Simulation summary

When SrAgGe (P-6m2) is calculated with DFT (r2SCAN), the mean Bader charge (Sr) is 1.40 e, the mean Bader charge (Ag) is -0.55 e and the mean Bader charge (Ge) is -0.85 e.
We ran DFT (r2SCAN) on orthorhombic Dy2Ge6Pd (#64) and found that its mean Bader charge (Dy) is 1.58 e, its mean Bader charge (Pd) is -0.82 e and its mean Bader charge (Ge) is -0.39 e.
We ran r2SCAN+rVV10 on tetragonal CuSe4SrTe2 (#121) and found that its mean Bader charge (Sr) is 1.56 e, its mean Bader charge (Cu) is 0.43 e, its mean Bader charge (Te) is 0.38 e and its mean Bader charge (Se) is -0.69 e.
We ran DFT (r2SCAN) on triclinic Bi6LaO20P4 (#2) and found that its mean Bader charge (La) is 2.27 e, its mean Bader charge (Bi) is 1.95 e, its mean Bader charge (P) is 3.86 e and its mean Bader charge (O) is -1.47 e.
We ran r2SCAN+rVV10 on monoclinic Cs2NpPbS4 (#10) and found that its mean Bader charge (Cs) is 0.79 e, its mean Bader charge (Pb) is 1.06 e, its mean Bader charge (Np) is 2.04 e and its mean Bader charge (S) is -1.17 e.
When Tl3Ce2MnS6 (C2/m) is calculated with r2SCAN+rVV10, the mean Bader charge (Tl) is 0.59 e, the mean Bader charge (Ce) is 1.93 e, the mean Bader charge (Mn) is 1.29 e and the mean Bader charge (S) is -1.15 e.
We ran r2SCAN+rVV10 on monoclinic AgBaTe3Y (#12) and found that its mean Bader charge (Ag) is 0.15 e, its mean Bader charge (Ba) is 1.40 e, its mean Bader charge (Y) is 1.87 e and its mean Bader charge (Te) is -1.14 e.
When monoclinic C12H10B2N2O2 (#14) is calculated with r2SCAN+rVV10, the mean Bader charge (C) is 0.13 e, the mean Bader charge (H) is 0.14 e, the mean Bader charge (B) is 1.48 e, the mean Bader charge (O) is -1.37 e and the mean Bader charge (N) is -1.59 e.
When Fe3RhO (Pm-3m) is calculated with DFT (r2SCAN), the mean Bader charge (Fe) is 0.73 e, the mean Bader charge (Rh) is -0.88 e and the mean Bader charge (O) is -1.29 e.
We ran r2SCAN+rVV10 on rhombohedral Cl6NaRu (#166) and found that its mean Bader charge (Na) is 0.91 e, its mean Bader charge (Ru) is 1.59 e and its mean Bader charge (Cl) is -0.42 e.
When hexagonal Pd2Sn (#194) is calculated with DFT (r2SCAN), the mean Bader charge (Pd) is -0.38 e and the mean Bader charge (Sn) is 0.77 e.
When Cu2AuGeS4 (I-42m) is calculated with DFT (r2SCAN), the mean Bader charge (Cu) is 0.60 e, the mean Bader charge (Au) is 0.24 e, the mean Bader charge (Ge) is 1.34 e and the mean Bader charge (S) is -0.70 e.
When orthorhombic NiV2O6 (nickel metavanadate) (#38) is calculated with r2SCAN+U, the mean Bader charge (Ni) is 1.44 e, the mean Bader charge (V) is 2.31 e and the mean Bader charge (O) is -1.01 e.
When Hf4AlGe (I422) is calculated with DFT (r2SCAN), the mean Bader charge (Hf) is 0.74 e, the mean Bader charge (Al) is -0.78 e and the mean Bader charge (Ge) is -2.17 e.
We ran DFT (r2SCAN) on triclinic Al2Sc13 (#2) and found that its mean Bader charge (Sc) is 0.49 e and its mean Bader charge (Al) is -2.67 e.
When Sr2Au3In (Fmmm) is calculated with DFT (r2SCAN), the mean Bader charge (Sr) is 1.43 e, the mean Bader charge (Au) is -0.95 e and the mean Bader charge (In) is -0.03 e.
When KMg3(CO3)4 (R32) is calculated with DFT (r2SCAN), the mean Bader charge (K) is 0.87 e, the mean Bader charge (Mg) is 1.79 e, the mean Bader charge (C) is 2.42 e and the mean Bader charge (O) is -1.32 e.
We ran DFT (r2SCAN) on Ag3(AsF6)Cl2 (C2/m) and found that its mean Bader charge (Ag) is 0.68 e, its mean Bader charge (As) is 3.25 e, its mean Bader charge (Cl) is -0.53 e and its mean Bader charge (F) is -0.70 e.
When Mg3In (I4/mmm) is calculated with DFT (r2SCAN), the mean Bader charge (Mg) is 1.10 e and the mean Bader charge (In) is -3.30 e.
We ran r2SCAN+U on Rb2NaTiF6 (Immm) and found that its mean Bader charge (Rb) is 0.91 e, its mean Bader charge (Na) is 0.90 e, its mean Bader charge (Ti) is 2.19 e and its mean Bader charge (F) is -0.82 e.
When orthorhombic FO2Ru (#52) is calculated with DFT (r2SCAN), the mean Bader charge (Ru) is 2.15 e, the mean Bader charge (O) is -0.75 e and the mean Bader charge (F) is -0.66 e.
When orthorhombic Mn2Pd3Pt3 (#47) is calculated with DFT (r2SCAN), the mean Bader charge (Mn) is 1.06 e, the mean Bader charge (Pd) is -0.18 e and the mean Bader charge (Pt) is -0.52 e.
When hexagonal CuNb2Ni3 (#194) is calculated with DFT (r2SCAN), the mean Bader charge (Nb) is 0.94 e, the mean Bader charge (Ni) is -0.50 e and the mean Bader charge (Cu) is -0.39 e.
We ran DFT (r2SCAN) on tetragonal Co3FeN4 (#121) and found that its mean Bader charge (Co) is 1.08 e, its mean Bader charge (Fe) is 1.26 e and its mean Bader charge (N) is -1.13 e.